1. NaGeO6I (P312): sX-LDA volume 11.5 Å³/atom